DFT results

transition-state theory on r²SCAN+rVV10 run on α-cristobalite SiO2(101) with 4.9 single silanols per nm², reaction O-Hf(NEtMe)3* + HCOOH → O-Hf(NEtMe)2(O2CH)* + HNEtMe (co-reactant's ligand exchange; following O-H* + Hf(NEtMe)4 → O-Hf(NEtMe)3* + HNEtMe; the grafted Hf is bonded to one O and one OH of the surface), 1.63 nm² cell (remark: this method missed its lab check on barriers; a higher saddle may lie on the way; a lower path may exist; the saddle may be that of another motion) finished: common logarithm of the barrier-crossing frequency per free site, in s⁻¹, from the gas at 1 Torr and 100 °C = 3.2, common logarithm of the barrier-crossing frequency per free site, in s⁻¹, from the gas at 1 Torr and 200 °C = 2.6, common logarithm of the barrier-crossing frequency per free site, in s⁻¹, from the gas at 1 Torr and 300 °C = 2.2, common logarithm of the barrier-crossing frequency per free site, in s⁻¹, from the gas at 1 Torr and 400 °C = 2.0, log10[k(100 °C)/s⁻¹], starting from the adsorbed state = 5.4, log10[k(200 °C)/s⁻¹], starting from the adsorbed state = 6.9
r²SCAN on HSE06 geometries run on InGaZnO4 [P2/m], Si on Ga's site next to a vacancy of Ga, Ga and Zn ordered in rows, charge -1, spin 1/2, about C1 symmetry, nucleus: Ga with 5 O at 1.85 to 2.20 Å, 1.89 Å from the atom with the most spin (remark: this charge is never the stable one; the isotropic part lacks core polarization; in a test radical the isotropic part was over 25% off the all-electron value) finished: isotropic hyperfine parameter a(⁶⁹Ga) = -85.1 MHz, anisotropic part (A∥ − a_iso)/2 of the ⁶⁹Ga hyperfine interaction = -0.96 MHz
HSE06 + one-dimensional multiphonon theory run on ZnO (zinc oxide), lithium substituting for zinc, overall spin moment 1 μB when the defect charge is 0, 0 μB when it is -1 (remark: this level is far from its measurements; such values missed their lab check badly, and real capture can be far faster) finished: direct multiphonon electron capture cross-section at 300 K, charge state 0 = 2.8e-21 cm², direct multiphonon electron capture cross-section at 150 K, charge state 0 = 5.9e-23 cm², direct multiphonon electron capture cross-section at 450 K, charge state 0 = 3.5e-20 cm², electron trapping coefficient at 300 K via direct multiphonon emission, trap charge state 0 prior to capture = 6.5e-14 cm³/s, E_σ for electron capture near 300 K, initial charge state q = 0 = 0.17 eV
PBEsol + Landauer transport run on Zn guest atoms at the symmetric (10-13)[1-210] tilt boundary of hcp Ru, substitutional at Ru site, 4.5 solute atoms/nm² (remark: the same calculation in r2SCAN missed its lab check on pure metals' clean boundaries; may not be converged) finished: change in specific resistance relative to the clean grain boundary = 0.243 fΩ m², specific resistance = 0.563 fΩ m², average reflection probability R = 49.6 %, specific Landauer conductance (per unit area) = 0.8820 ×10¹⁵ S/m²
rev-vdW-DF2//r²SCAN+rVV10 run on fluorinated bixbyite In2O3(111) with 3.4 F/nm², reaction InCl* + F* + HCl(g) → InCl2* + HF(g) at a top In atom (originally bonded to 3 O and 3 F), simulation cell with a 1.78 nm² cross-section parallel to the surface (remark: not checked against measurements; a state may be metastable) finished: reaction energy of the ligand's uptake = -0.31 eV
hybrid DFT (HSE06) run on Si, nitrogen-tin pair (N_{i}–Sn_{Si}), lowest-energy structure taken separately for each charge finished: minimum principal component of the elastic dipole tensor, charge state +1, Fermi level at the valence band maximum (positive for expansion) = -2.7 eV, intermediate principal value of the elastic dipole tensor (positive = expansive) for charge state +1, Fermi level at the VBM = 13.2 eV, P_1 in the +1 charge state for E_F = E_v (elastic dipole principal values ordered P_1 ≥ P_2 ≥ P_3, positive for dilatation of the crystal) = 20.9 eV
DFT (r2SCAN) run on amorphous In-Zn-O with In:Zn = 5:1, O atom (bonded to 1 In and 2 Zn; 3.18 Å from the defect) at an O vacancy (charge 0; the missing O was bonded to 1 In and 2 Zn; nearest metals In at 1.7 Å, Zn at 1.7 Å, Zn at 2.6 Å, In at 3.5 Å and In at 3.6 Å) (remark: such values missed their lab check; a learned potential made the glass) finished: ¹⁷O NMR quadrupolar coupling parameter C_Q = 4.27 MHz, asymmetry η_Q of the quadrupole coupling tensor = 0.21
RPBE//r²SCAN+rVV10 run on Si0.5Ge0.5(100)-(2×1), with one F on each dimer atom, etch step (*Si)2(*SiF)GeF → the surface without it + GeF2(g) (GeF2 leaving, with its neighbour's F), at a site where one Ge atom starts bonded to F at 1.74, Si at 2.40, Si at 2.41, Si at 2.46 Å, 1.22 nm² cell (remark: not checked against measurements; one random arrangement of the alloy) finished: ΔE of reaction to fully separated products, at the best site located = 3.44 eV
DFT (LDA) run on anatase-structured TiO2–ZrO2 ordered as a (001) superlattice, 2/2 cation-plane stacking, zero stress, P21/m, ideal anatase axes a ≤ b (remark: the same calculation in r2SCAN+rVV10 missed its lab check) finished: soft-mode wavenumber along a = 50 cm⁻¹, frequency of the soft mode polarized along b = 161 cm⁻¹, soft TO mode frequency for E ∥ c = 283 cm⁻¹, ratio of the soft-mode dielectric strength to the ionic permittivity along a = 0.23, ratio of the soft-mode dielectric strength to the ionic permittivity along b = 0.18, relative contribution of the soft mode to the lattice dielectric constant along c = 0.12
PBE0-D3(BJ)//ωB97X-D3(BJ) run on gas-phase dissociative electron attachment e⁻ + PtMe(cod) → PtMe⁻ + cod, cod: 1,5-cyclooctadiene (remark: not checked against measurements) finished: reaction threshold energy from thermochemistry at 0 K = 0.87 eV
r²SCAN on r²SCAN+rVV10 geometries run on hydroxylated alpha-phase Al2O3 (0001) with 15.3 × 10¹⁴ bridging OH groups per cm², Cl atom (in Cl2HHfO; bonded to Hf; accepting an H bond from O; Cl-Hf 2.46 Å) of the adsorbed product of the step O-HfCl3* + H2O → O-HfCl2(OH)* + HCl (earlier: HfCl4 binds at O-H and loses Cl as HCl), adsorbed at an areal density of 0.73/nm² (remark: the product may have lower forms) finished: ground-state Bader charge of Cl = -0.71 e, final-state Bader charge of Cl, including the core-hole charge = 0.06 e, screening electrons gained by the adsorbate with the core hole (Bader count, which overstates charge transfer) = 0.18
HSE06 on r²SCAN+rVV10 geometries run on O-deficient, Dy-doped monoclinic HfO2 (P21/c), 6.25% of cation sites holding Dy and 1.56% of O sites empty for charge neutrality, no applied stress, one SQS realization with cell contents Hf30Dy2O63 (remark: not checked against measurements) finished: ΔE vs. Pca2_1 = -61.5 meV per formula unit
B3LYP-D4/C-PCM run on first transition state in the aqueous oxidation of the Si-Si bond of SiH2(OH)-SiF3 (a cluster model of silicon) by H2O2, 3 further explicit waters, etchant at 1 mol/L, multistep oxidation; at this point: Si-O forms and H transfer finished: r(Si–Si_leaving) = 2.342 Å, imag. freq. (abs. value) = 411 cm⁻¹
ωB97M-V/SMD//B3LYP-D4 with 12 explicit outer waters run on [Cu(OH)2]⁻ in aqueous solution, linear, S = 0 finished: mean total intrinsic atomic orbital (IAO) charge of the outer-shell waters = -0.39 e
HSE06 ΔSCF on r²SCAN geometries run on monoclinic ZrO2, arsenic substituting for oxygen, charge +1, on the O site with 3 Zr at 2.05 to 2.16 Å, atom: As with 2 O at 1.97 to 2.48 Å and 4 Zr at 2.54 to 2.79 Å, part of the defect (remark: such values missed their lab check) finished: As 3d core-level binding energy shift relative to substitutional As on the Zr site in charge state +1 = -4.02 eV
ωB97M-V//ωB97X-D3(BJ) run on gas-phase dissociation Ti(NMe2)2(OH)⁺ → Ti(NMe2)2⁺ + OH (remark: not checked against measurements) finished: ΔE_diss(0 K) = 4.82 eV